{"formula": "(100)-oriented B5As3Sb2 surface", "sg": "No. 5", "case": "7.8 Å thick film", "xc": "TM", "electron affinity [eV]": 4.8}
{"formula": "tin zinc sulfide SnZnS2", "sg": "No. 186", "case": "2D sheet, 1 layer thick", "xc": "MS0", "remark": "doubtful", "electron affinity [eV]": 3.2}
{"formula": "(100)-oriented AcHO2 surface", "sg": "No. 11", "case": "4.3 Å thick film", "xc": "DFT-HSE06", "electron affinity [eV]": 1.2}
{"formula": "SrAl2Te4", "case": "(100) film, about 12 Å thick (on the ordered crystal's own axes), with S for the outermost Te", "xc": "WC", "electron affinity [eV]": 3.0}
{"formula": "La2RuAlO6", "sg": "R-3", "case": "(11-20) surface, 8.3 Å film", "xc": "r2SCAN+D3(BJ)-ATM", "electron affinity [eV]": 3.9}
{"formula": "copper tin chloride Cu2SnCl6", "sg": "No. 146", "case": "2D sheet, 1 layer thick", "xc": "DFT (LDA)", "electron affinity [eV]": 5.3}
{"formula": "actinium lanthanum sulfide AcLaS4", "case": "(010)-oriented slab, ≈8-Å-thick layer with the outermost Ac substituted by Lu, indices in the ordered crystal's lattice basis", "xc": "DFT-PBEsol", "electron affinity [eV]": 3.6}
{"formula": "SbSeO", "case": "2D sheet", "xc": "HSEsol", "electron affinity [eV]": 3.3}
{"formula": "pilsenite (Bi4Te3)", "sg": "R-3m", "case": "(11-20) surface, 9.0 Å film", "xc": "DFT-PBEsol", "electron affinity [eV]": 4.0}
{"formula": "SrHOCl", "sg": "P63mc", "case": "(11-20) surface, 6.2 Å film", "xc": "HISS", "electron affinity [eV]": 1.2}
{"formula": "SrMg5P4", "sg": "P-3m1", "case": "(11-20) surface, 8.4 Å film", "xc": "HISS", "electron affinity [eV]": 2.6}
{"formula": "(010)-oriented In3AlN3P surface", "sg": "No. 8", "case": "7.1 Å thick film", "xc": "DFT-HSE06", "electron affinity [eV]": 3.8}